Computed values

With ωB97M-V//r2SCAN+rVV10, we obtain for the reaction O-Sb(OEt)2* + Te(SiMe3)2 → O-Sb(OEt)(Te(SiMe3))* + SiMe3(OEt) (ligand swap with a co-reactant; following O-H* + Sb(OEt)3 → O-Sb(OEt)2* + EtOH; the grafted Sb is bonded to one O of the surface) on hydroxylated α-cristobalite SiO2(101) with 4.9 single silanols per nm² (1.63 nm² cell) (remark: not checked against measurements; includes a rearrangement after desorption) an energy of desorption of the gaseous product of -0.13 eV.